Calculated properties

Crystal  Symmetry  System  Theory  Remark  Result
cubic CaB₁₂Sn  Fm3̄m  substitutional C on the B site (C_B), 1 in every 48 substituted  DFT (r2SCAN)  -  energy of substitution 0.77 eV
(001) tetragonal barium orthogermanate surface  I4/mmm  thickness t = 6.5 Å  WC  doubtful: it includes the strain energy of another functional's geometry  surface formation energy 0.42 J/m²
tetragonal Ir₃TiLa₂Si₄  P4̄m2  neutral Si vacancy (V_Si) (site 3 of 3), 30-atom supercell, referenced to the pure elements  SevenNet-l3i5 (machine-learned potential)  -  defect formation energy 2.34 eV
(100) tetragonal AlZn₂Cu₅ surface  I4/mmm  thickness t = 5.6 Å  DFT (LDA)  -  theoretical electronic band gap 0.00 eV
(112̄0) trigonal Cs₂SiH₆ surface  P3̄m1  thickness t = 11.5 Å  hybrid DFT (HSE06)  -  film thickness (nucleus to nucleus) 10.63 Å; minimum nearest-neighbour distance 1.555 Å
trigonal Mo₃TaS₇Te  P3m1  neutral S vacancy (V_S) (site 1 of 7), cell size N_atoms = 36  r2SCAN+SOC  -  D(E) averaged from about 0.4 eV below to about 0.4 eV above EF 0.127 states/eV per atom
monoclinic Al₃InP₃Sb  Pm  -  DFT (r2SCAN)  -  crystallographic density Dx 3.582 g/cm3; nearest-neighbor distance averaged over all atoms 2.427 Å; length of lattice vector a 7.026 Å; lattice parameter b 4.068 Å; lattice parameter c 7.066 Å; lattice angle β of the conventional cell 109.6 degrees
BiSnGa  -  (110)-oriented slab, t ≈ 12 Å, outermost Ga atoms replaced with In  optPBE-vdW  -  D(E) averaged from about 0.2 eV below to about 0.2 eV above EF 0.496 states/eV per atom
triclinic Ag₃CsBr₆  P1  neutral Ag self-interstitial (Agᵢ), cell size N_atoms = 30  TASK  -  theoretical largest energy gap near the Fermi level 3.081 eV
SrScAs  P4/nmm  (100) surface, 19.1 Å film  DFT (PBEsol)  -  surface formation energy 0.87 J/m²
rhombohedral BiSbSeTe₂  R3m  two-dimensional structure, 2 ML  rev-vdW-DF2  -  me* 0.09 m0
CuSn2  Pnma  (100) surface, 5.3 Å film  HSEsol  doubtful: it includes the strain energy of another functional's geometry  surface formation energy 0.61 J/m²
Au₄PdSc  -  (010)-oriented slab, ~9 Å thick, indexed on the ordered crystal's axes  DFT (r2SCAN)  -  D(E) averaged from about 0.2 eV below to about 0.2 eV above EF 0.488 states/eV per atom
GeSi3C3Sn  P1  P substituting for C (site 6 of 6), 1 in 12  DFT (LDA)  -  D(E) averaged from about 0.4 eV below to about 0.4 eV above EF 0.166 states/eV per atom
2H-niobium disulphide  -  substitutional Ge on the S site (Ge_S), 6.25% Ge substitution  hybrid DFT (HSE06)  -  D(E) averaged from about 0.4 eV below to about 0.4 eV above EF 0.317 states/eV per atom
(100) monoclinic InIr surface  C2/m  thickness t = 6.5 Å  hybrid DFT (HSE06)  doubtful: the cells may differ in a second way, such as a distortion that only some of them made, so their differences needn't come from the stated change  WF 4.06 eV
Gd2SnS5  Pbam  -  DFT (r2SCAN)  -  largest local spin magnetic moment μ_spin 7.002 Bohr magnetons
orthorhombic Ga₄FeSr  Pmma  substitutional Si on the Ga site (Si_Ga) (4-fold site), 1 in every 16 substituted  DFT (PBEsol)  doubtful: a label or description may not fit the structure that was computed  total magnetic moment per cell 1.227 Bohr magnetons
(101̄0) hexagonal In₃NiCa₃Ge₂ surface  P6̄2m  thickness t = 12.6 Å  hybrid DFT (HSE06)  -  theoretical electronic band gap 0.00 eV
TlSe-type InGaTe2  I4/mcm  Se substituting for Ga, 1 in 8  DFT (PBEsol)  -  energy of substitution 1.76 eV
tetragonal Zn₄CoSc₅  P4/mmm  substitutional Hg on the Zn site (Hg_Zn) (8-fold site), 1 in every 16 substituted  DFT (r2SCAN)  -  energy of substitution -0.13 eV
triclinic Nb₅HfC₄  P1̄  neutral C vacancy (V_C) (next to 2 Hf and 4 Nb), cell size N_atoms = 30  r2SCAN+SOC  -  D(E) averaged from about 0.4 eV below to about 0.4 eV above EF 0.473 states/eV per atom
(100) tetragonal Au₂RhSc surface  I4/mmm  thickness t = 9.7 Å  DFT (PBEsol)  -  D(E) averaged from about 0.2 eV below to about 0.2 eV above EF 0.543 states/eV per atom
monoclinic BiInS  C2/m  two-dimensional structure, 5 ML  vdW-DF-cx  -  electron affinity χ 4.18 eV
tetragonal FeMn₂V₃  P4/mmm  -  DFT (r2SCAN)  doubtful  length of lattice vector a 2.983 Å; lattice parameter c 8.975 Å
monoclinic GaInScN₃  C2/m  substitutional Al on the Ga site (Al_Ga) (site 1 of 2), 1 in every 4 substituted  DFT (PBEsol)  -  energy of substitution -2.01 eV
monoclinic PbGaZn₄Ag₂Ba₂  C2  -  MS1  doubtful: it includes the strain energy of another functional's geometry  mixing enthalpy with respect to Imm2 BaAgZn₂Ga and Imm2 BaAgZn₂Pb -13.69 meV atom⁻¹
hexagonal NiZr₂AsP  P6₃/mmc  neutral P antisite on the As site (P_As), cell size N_atoms = 30  hybrid DFT (HSE06)  -  D(E) averaged from about 0.4 eV below to about 0.4 eV above EF 0.192 states/eV per atom
(100) orthorhombic Co₃Si surface  Pmmn  thickness t = 4.0 Å  hybrid DFT (HSE06)  -  D(E) averaged from about 0.2 eV below to about 0.2 eV above EF 0.166 states/eV per atom; spin polarisation of the electronic states near the Fermi level 69.25 %; largest local spin magnetic moment μ_spin 2.109 Bohr magnetons
(100) tetragonal AlNi₇ surface  I4/mmm  thickness t = 3.5 Å  DFT (PBEsol)  -  WF 4.99 eV
B2 InPd  -  substitutional Rh on the In site (Rh_In), 25% Rh substitution  DFT (LDA)  -  D(E) averaged from about 0.4 eV below to about 0.4 eV above EF 0.636 states/eV per atom
tetragonal Al₅NiCo₄  P4/mmm  -  hybrid DFT (HSE06)  -  D(E) averaged from about 0.2 eV below to about 0.2 eV above EF 0.252 states/eV per atom